Computed values

1. AgSbS (Pnma): optB88-vdW (remark: doubtful: it includes the strain energy of another functional's geometry) formation energy -0.1 eV per atom
2. ScZrNi2 (P4/mmm): GGA-PBEsol density of states within about 0.2 eV of the Fermi level 0.964 states/eV per atom, mean Fermi velocity 3.849 10⁵ m/s, shear modulus (Hill average) 43.48 GPa, Young's modulus (Hill average) 116.7 GPa, elastic constant C11 172.7 GPa, elastic constant C12 90.94 GPa
3. ordered FrBa0.5Sr0.5F3 (Fm-3m), (111) in-plane biaxial strain of -1%: GGA-PBEsol energy relative to the unstrained cell 0.674 meV/atom, mean in-plane stress, positive in tension -0.459 GPa
4. ordered In0.5Ga0.25Al0.25As0.5P0.5 (Cm): MACE-MPA-0+D3(BJ) (machine-learned potential) volume 24 Å³ per atom
5. chalcopyrite AuInTe2: SOGGA volume 32 Å³ per atom
6. BAl4AsSb4 (R3m): HSE (remark: without LO-TO splitting) highest zone-center phonon frequency 588 cm⁻¹
7. ordered Cu2HgSi0.5Ge0.5S4 (Pm), -0.5% [100] uniaxial strain: GGA-PBEsol (remark: without LO-TO splitting) highest zone-center phonon frequency 495 cm⁻¹
8. Ag2HgSnS3Te (Cm): PET-MAD-S 1.6 (machine-learned potential) (remark: without LO-TO splitting) highest zone-center phonon frequency 322 cm⁻¹